PBEsol run on Au2Ba8P2TeSeS2 (space group Pm) finished: energy of formation = -1.37 eV per atom
r2SCAN+SOC run on Zr3TaTe8 (space group R-3m), sheet, 1 layer (remark: doubtful: it includes the strain energy of another functional's geometry) finished: energy of formation = -0.85 eV per atom
MACE-MPA-0 (machine-learned potential) run on HgZn2Cd3O6 (space group C2/m) finished: energy of formation = -1.05 eV per atom
r²SCAN run on Mo6V3Nb3Si4 (space group P1) finished: energy of formation = -0.46 eV per atom
r²SCAN run on SiGe3C4 (space group Cm) finished: energy of formation = 0.15 eV per atom
AM05 run on double perovskite CoFeLa2O6 (space group R-3) (remark: doubtful: it includes the strain energy of another functional's geometry) finished: energy of formation = -2.39 eV per atom
optPBE-vdW run on Cu3Pt6WMo2 (space group Cmmm) finished: energy of formation = -0.28 eV per atom
PBEsol run on Cd4Zn3S7 (space group Imm2) finished: energy of formation = -0.71 eV per atom
MACE-MPA-0+D3(BJ) (machine-learned potential) run on AgLi2AsS4 (space group I-42m) finished: energy of formation = -0.66 eV per atom
r2SCAN+rVV10 run on Fe4Bi2O9 (space group Pbam) (remark: not the ground state; doubtful: it includes the strain energy of another functional's geometry) finished: energy of formation = -1.51 eV per atom
PET-OMAD-S (machine-learned potential) run on RhScSi3 (space group Cmmm) finished: energy of formation = -0.73 eV per atom
PBEsol run on Zn4IrY5 (space group P4/mmm) finished: energy of formation = -0.45 eV per atom
PET-OMat-S (machine-learned potential) run on Al4InTi3N8 (space group P3m1) finished: energy of formation = -1.09 eV per atom
r²SCAN run on MnNi4Si5Ge (space group Cm) finished: energy of formation = -0.20 eV per atom
HSE06 run on CaInClBr2 (space group Cmcm) finished: energy of formation = -1.76 eV per atom
r²SCAN run on MnAgBr3 (space group C2/m) finished: energy of formation = -1.03 eV per atom